DFT results

We ran r²SCAN+rVV10 on r²SCAN geometries on an Rh atom dissolved interstitially in amorphous GeS2 (q = +2, EF = Eg/2 above the VBM, average of the lowest-energy sites of all cells) (remark: not checked against measurements; a learned potential made the glass; the guest binds to a flaw of the glass in some cells; an electronic state is unsure; charge or spin leaves the guest in some cells; the glass settled further in some cells) and found that its solution energy referenced to bulk Rh is 1.44 eV and its incorporation energy relative to an isolated Rh atom is -4.35 eV.
When interstitial Os in Ta2AlC in P63/mmc is calculated with r²SCAN (remark: not checked against measurements), the solution energy of Os relative to bulk Os is 1.64 eV.
When an O interstitial in Ta4N5 in I4/m (energetically preferred site, O with 3 Ta and 4 N neighbors, H2O as the O source, H2 released) is calculated with PBEsol on rescaled r²SCAN geometries (remark: not checked against measurements), the energy of solution ΔE_sol (ZPE not included) is 3.72 eV and the solution energy including r2SCAN zero-point energy is 3.53 eV.
We ran r²SCAN on an V atom dissolved interstitially in amorphous WSi2 (largest-void insertion with ionic relaxation, mean of the per-site values) (remark: not checked against measurements; a learned potential made the glass) and found that its solution energy referenced to bulk V is -0.70 eV.
When an extra Mo atom in amorphous sp²-bonded BN (charge +3, Fermi level at mid-gap, mean over cells' lowest sites) is calculated with r²SCAN+rVV10 on r²SCAN geometries (remark: not checked against measurements; the glass is a bond-switching model; the guest binds to a flaw of the glass in some cells; the glass settled further in some cells), the solution energy referenced to bulk Mo is 5.47 eV and the incorporation energy relative to an isolated Mo atom is -0.51 eV.
We ran RPBE on r²SCAN geometries on substitutional Pd on the Ni site in NiSi2 in Fm-3m (chemical-potential range limited by precipitation of the pure elements or by vacancies forming spontaneously, without other compounds as competing phases) (remark: not checked against measurements) and found that its defect formation energy of dissolved Pd, Ni-rich chemical potentials, bulk Pd reference is 0.65 eV and its defect formation energy of dissolved Pd, Si-rich chemical potentials, bulk Pd reference is -0.29 eV.
We ran PBEsol on r²SCAN geometries on Ca on W's site in WSi2 in I4/mmm (rich limits set by the pure elements or spontaneous vacancies, ignoring other compounds) (remark: not checked against measurements; may not be converged with the cell's size) and found that its defect formation energy of dissolved Ca, W-rich chemical potentials, bulk Ca reference is 3.62 eV and its defect formation energy of dissolved Ca, Si-rich chemical potentials, bulk Ca reference is 2.28 eV.
When S trapped at a vacancy of Si in TaSi2 in P6222 (S next to 5 Ta and 7 Si, including the vacancy's formation, S taken from S2 gas, removed Si referred to the pure element) is calculated with RPBE on rescaled r²SCAN geometries (remark: not checked against measurements), the energy of solution ΔE_sol (ZPE not included) is 0.69 eV and the solution energy including r2SCAN zero-point energy is 0.72 eV.